{"formula": "ZrHf3O", "sg": "Pm-3m", "xc": "vdW-DF-C09", "density of states within about 0.2 eV of the Fermi level [states/eV per atom]": 0.670}
{"formula": "ZrSe2", "sg": "R-3m", "xc": "r2SCAN+rVV10", "volume [Å³/atom]": 26.3}
{"formula": "ZnPbSe2", "sg": "P6_3mc", "xc": "OFR2", "theoretical band gap [eV]": 1.02}
{"formula": "Ag4LaSi2", "sg": "I4/mmm", "xc": "PBEsol", "energy of formation [eV/atom]": -0.06}